crystal; space group; case; method; remark; result
RhNiP; P4/nmm; Cu dopant on a Ni site, 1-in-8 replacement; AM05; doubtful; N(E) within ~0.4 eV of EF 0.242 states/eV per atom
Ti2Pt3; Cmcm; (010) surface, 7.1 Å film; r2SCAN meta-GGA; -; surface energy σ 1.61 J/m2
PdAg15; P-6m2; neutral Ag vacancy (site 1 of 5), 32-atom supercell; DFT (PBEsol); -; N(E) within ~0.4 eV of EF 0.307 states/eV per atom
LaHfNbN3(100) surface; P21/m; 11.1 Å thick film; r2SCAN meta-GGA; -; N(E) within ~0.2 eV of EF 0.394 states/eV per atom
Ge2ZrF8; C2/m; sheet, 1 layer; rVV10; doubtful; hole effective mass mh* harmonically averaged over directions 1.635 m₀
SrLaRu2Ge2; P4mm; Zn dopant on a Ge site (site 1 of 2), 1-in-8 replacement; r2SCAN meta-GGA; -; substitution energy E_sub 1.43 eV
LaRhGe; C2/m; (001) surface, 10.4 Å film; r2SCAN+SOC; -; N(E) within ~0.2 eV of EF 0.529 states/eV per atom
V3Co; Pm-3n; Fe substituting for V, 1 in 24; r2SCAN-L; doubtful: the average over energy may be far from the value at the Fermi level itself, and can even change the other way; N(E) within ~0.4 eV of EF 1.103 states/eV per atom
Nb6WPd(100) surface; I4/mmm; 11.4 Å thick film; r2SCAN meta-GGA; -; computed band gap 0.00 eV
NiSeS; P213; Co substituting for Ni, 1 in 8; optB88-vdW; doubtful: it includes the strain energy of another functional's geometry; substitution energy E_sub -0.31 eV
TiWCu; P4/nmm; -; LDA (VWN); -; N(E) within ~0.4 eV of EF 0.568 states/eV per atom
Pt; Fm-3m; Fe substituting for Pt, 1 in 27; DFT (PBEsol); -; "spin polarisation near the Fermi level -3.81 %; highest spin moment of any atom 3.326 μB"
SrO; -; (10-11) film, about 15 Å thick; HSE06 hybrid DFT; -; computed Eg (direct) 3.161 eV
Ta3Ru; Fm-3m; (110) surface, 9.0 Å film; r2SCAN meta-GGA; -; N(E) within ~0.2 eV of EF 0.909 states/eV per atom
Yb2NbAsO8; I-4m2; -; MACE-MPA-0 (machine-learned potential); -; compression modulus 93 GPa
Cs2GeSe4; P-1; neutral antisite Se on the Ge sublattice, 28-atom supercell; r2SCAN meta-GGA; -; "mean radial displacement of the defect's first coordination shell (positive outward) 0.188 angstrom; max. displacement of host atoms 0.445 angstrom"
TiAuAl; I4mm; (110) surface, 8.3 Å film; MGGAC; -; vacuum work function 4.44 eV
Sc5AsSe5(100) surface; C2/m; 11.4 Å thick film; HSE12s; -; computed band gap 0.00 eV
Ca2SiS4; Ama2; neutral O in an interstitial position, 28-atom supercell; B1WC; -; "computed widest DOS gap near the Fermi level EF 3.796 eV; computed electronic gap between occupied and empty levels 3.796 eV"
NiS2; Pnnm; (100) surface, 4.5 Å film; SOGGA; doubtful: it includes the strain energy of another functional's geometry; surface energy σ 0.87 J/m2
Ca2AlGeAs; P-1; P dopant on an As site, 1-in-6 replacement; AM05; doubtful: it includes the strain energy of another functional's geometry; substitution energy E_sub -0.02 eV
KBiSe2(11-20) surface; R3m; 8.4 Å thick film; r2SCAN meta-GGA; -; surface energy σ 0.32 J/m2
HfZrN2O; I4mm; -; HSE06 hybrid DFT; -; computed band gap 2.86 eV
VPdAu; I4mm; (110) surface, 7.8 Å film; MVS; doubtful; "N(E) within ~0.2 eV of EF 0.827 states/eV per atom; spin polarisation near the Fermi level 19.84 %; highest spin moment of any atom 2.205 μB"
Sc5P4O; I4; -; DFT (PBEsol); -; E_f -1.79 eV/atom
wurtzite-stannite Cu2CdGeS4; Pmn21; Au substituting for Cd, 1 in 4; r2SCAN meta-GGA; -; substitution energy E_sub 1.86 eV
FeCo4Ni8; C2/m; -; HISS; -; "N(E) within ~0.4 eV of EF 0.303 states/eV per atom; spin polarisation near the Fermi level -35.30 %; highest spin moment of any atom 3.373 μB"
TaMo6(0001) surface; R-3m; 12.7 Å thick film; r2SCAN meta-GGA; -; vacuum work function 4.02 eV
Ca2Au2Zn; P4/mbm; -; DFT (PBEsol); -; compression modulus 59 GPa
Ni2AuInSb; P3m1; -; r2SCAN meta-GGA; -; "lattice constant a 4.246 angstrom; unit cell dimension c 5.441 angstrom; ρ_calc 10.77 g cm⁻³; mean NN distance 2.590 angstrom; smallest interatomic separation 2.483 angstrom"
LaPd4Al; Cmmm; neutral La interstitial, 36-atom supercell, elemental reference states; r2SCAN+SOC; doubtful: it includes the strain energy of another functional's geometry; defect formation energy 2.10 eV
Hf3Ti3GeSi2(10-10) surface; P-62m; 12.1 Å thick film; r2SCAN meta-GGA; -; surface energy σ 2.55 J/m2